a-SiO₂ (4.1 OH/nm²), reaction O-H* + WCl5 → O-WCl4* + HCl, A = 1.45 nm², P = 10 Pa | transition-state theory on HSE06-D3(BJ)//r2SCAN+rVV10 (remark: r2SCAN+rVV10 missed its lab check on sticking probabilities; a lower path may exist; one patch of a glass that a learned potential made; the saddle may be that of another motion; the slab has a lower form) | log10 of the site-normalized net reaction rate in s⁻¹ at 150 °C, with competing channels neglected 4.1 | log10 of the site-normalized net reaction rate in s⁻¹ at 250 °C, with competing channels neglected 4.0 | log10 of the site-normalized net reaction rate in s⁻¹ at 350 °C, with competing channels neglected 3.7 | log10 of the site-normalized net reaction rate in s⁻¹ at 450 °C, with competing channels neglected 3.2